Computed values

| Formula | Symmetry | Method | Remark | Result |
|---|---|---|---|---|
| Ba4SnAs4 (barium tin arsenide) | P4_2/nmc | r2SCAN and r2SCAN+rVV10 | - | high-frequency dielectric constant 8.60; ionic permittivity 10.7; refractive index n 2.93; optical birefringence 0.020; normal-incidence reflectivity from ε_∞ 0.242; electronic polarizability α_e 53.9 Å³ per formula unit |
| chalcopyrite GaAlAs2 | I-42d | r²SCAN | - | high-frequency dielectric constant 9.65; ionic permittivity 2.02; refractive index n 3.11; optical birefringence 0.002; normal-incidence reflectivity from ε_∞ 0.263; electronic polarizability α_e 16.2 Å³ per formula unit |
| MnF4 | P21/c | HSE | - | high-frequency dielectric constant 2.71; refractive index n 1.65; optical birefringence 0.111; normal-incidence reflectivity from ε_∞ 0.060; electronic polarizability α_e 5.07 Å³ per formula unit |
| clinopyroxene CaCoGe2O6 | - | r2SCAN+U and HSE06 | - | high-frequency dielectric constant 3.37; ionic permittivity 5.83; refractive index n 1.84; optical birefringence 0.040; normal-incidence reflectivity from ε_∞ 0.087; electronic polarizability α_e 12.6 Å³ per formula unit |
| YSF | P6_3/mmc | r²SCAN | has imaginary modes | high-frequency dielectric constant 4.36; refractive index n 2.09; optical birefringence 0.010; normal-incidence reflectivity from ε_∞ 0.124; electronic polarizability α_e 7.48 Å³ per formula unit; highest polar longitudinal optical phonon frequency 496 cm^-1 |
| Ca2Ga2SiO6(OH)2 | I-42m | HSE | - | high-frequency dielectric constant 2.77; refractive index n 1.66; optical birefringence 0.001; normal-incidence reflectivity from ε_∞ 0.062; electronic polarizability α_e 15.7 Å³ per formula unit |
| SrCu2SiS4 | I-42m | r²SCAN | - | high-frequency dielectric constant 6.30; ionic permittivity 3.80; refractive index n 2.51; optical birefringence 0.216; normal-incidence reflectivity from ε_∞ 0.185; electronic polarizability α_e 24.1 Å³ per formula unit |
| MgAl2Si6O16 | P1 | r²SCAN | - | high-frequency dielectric constant 2.28; ionic permittivity 2.25; refractive index n 1.51; optical birefringence 0.012; normal-incidence reflectivity from ε_∞ 0.041; electronic polarizability α_e 24.6 Å³ per formula unit |
| K3AuO (potassium gold oxide) | Pm-3m | r2SCAN and r2SCAN+rVV10 | - | high-frequency dielectric constant 4.38; ionic permittivity 7.95; refractive index n 2.09; optical birefringence 0.000; normal-incidence reflectivity from ε_∞ 0.125; electronic polarizability α_e 17.5 Å³ per formula unit |
| Ag4TeF10 | I4/m | HSE | - | high-frequency dielectric constant 8.50; refractive index n 2.92; optical birefringence 1.166; normal-incidence reflectivity from ε_∞ 0.239; electronic polarizability α_e 35.1 Å³ per formula unit |
| NaTb(SO4)2·H2O | P3_121 | r²SCAN | has imaginary modes | high-frequency dielectric constant 2.56; refractive index n 1.60; optical birefringence 0.055; normal-incidence reflectivity from ε_∞ 0.053; electronic polarizability α_e 14.0 Å³ per formula unit; highest polar longitudinal optical phonon frequency 3805 cm^-1 |
| Na2ZnCl4 (sodium zinc chloride) | Pnma | HSE | - | high-frequency dielectric constant 2.43; refractive index n 1.56; optical birefringence 0.031; normal-incidence reflectivity from ε_∞ 0.048; electronic polarizability α_e 13.5 Å³ per formula unit |
| Y2Co(SO4)2(TeO3)2 | P-1 | r2SCAN+U and HSE06 | - | high-frequency dielectric constant 3.17; ionic permittivity 5.44; refractive index n 1.78; optical birefringence 0.101; normal-incidence reflectivity from ε_∞ 0.079; electronic polarizability α_e 28.7 Å³ per formula unit |
| Zn2Pt3O8 (zinc platinum oxide) | C2/m | r²SCAN | - | high-frequency dielectric constant 6.37; ionic permittivity 4.76; refractive index n 2.52; optical birefringence 0.532; normal-incidence reflectivity from ε_∞ 0.187; electronic polarizability α_e 23.0 Å³ per formula unit |
| CsHS2O6F2 | C2/c | r²SCAN | has imaginary modes | high-frequency dielectric constant 2.11; refractive index n 1.45; optical birefringence 0.048; normal-incidence reflectivity from ε_∞ 0.034; electronic polarizability α_e 12.3 Å³ per formula unit; highest polar longitudinal optical phonon frequency 1511 cm^-1 |
| CsXeF7 | P2_13 | HSE | - | high-frequency dielectric constant 2.41; refractive index n 1.55; optical birefringence 0.000; normal-incidence reflectivity from ε_∞ 0.047; electronic polarizability α_e 11.8 Å³ per formula unit |
| SrZnO2 (strontium zinc oxide) | Pnma | r²SCAN | - | high-frequency dielectric constant 3.88; ionic permittivity 9.27; refractive index n 1.97; optical birefringence 0.049; normal-incidence reflectivity from ε_∞ 0.107; electronic polarizability α_e 6.43 Å³ per formula unit |
| NaH3Se2O6 | P2_1/c | HSE | - | high-frequency dielectric constant 2.69; refractive index n 1.64; optical birefringence 0.068; normal-incidence reflectivity from ε_∞ 0.059; electronic polarizability α_e 12.3 Å³ per formula unit |
| La3ZnAlS7 (lanthanum zinc aluminum sulfide) | P6_3 | r²SCAN | - | high-frequency dielectric constant 6.14; ionic permittivity 9.23; refractive index n 2.48; optical birefringence 0.092; normal-incidence reflectivity from ε_∞ 0.180; electronic polarizability α_e 42.2 Å³ per formula unit |
| Na2CaP2O7 | P-1 | r²SCAN | - | high-frequency dielectric constant 2.39; ionic permittivity 4.33; refractive index n 1.55; optical birefringence 0.022; normal-incidence reflectivity from ε_∞ 0.046; electronic polarizability α_e 11.9 Å³ per formula unit |
| BaSe2S | P-42_1m | HSE | - | high-frequency dielectric constant 6.04; refractive index n 2.46; optical birefringence 0.177; normal-incidence reflectivity from ε_∞ 0.178; electronic polarizability α_e 16.4 Å³ per formula unit |
| (NH4)2In2B2P4O16(OH)2 | P-1 | HSE | - | high-frequency dielectric constant 2.53; refractive index n 1.59; optical birefringence 0.018; normal-incidence reflectivity from ε_∞ 0.052; electronic polarizability α_e 30.3 Å³ per formula unit |
| AuInSe2 (gold indium selenide) | I-42m | HSE | - | high-frequency dielectric constant 6.60; refractive index n 2.57; optical birefringence 0.142; normal-incidence reflectivity from ε_∞ 0.193; electronic polarizability α_e 17.2 Å³ per formula unit |
| BiMgO3 (bismuth magnesium oxide) | P2_1/c | r²SCAN | has imaginary modes | high-frequency dielectric constant 5.65; refractive index n 2.38; optical birefringence 0.195; normal-incidence reflectivity from ε_∞ 0.166; electronic polarizability α_e 9.28 Å³ per formula unit; highest polar longitudinal optical phonon frequency 642 cm^-1 |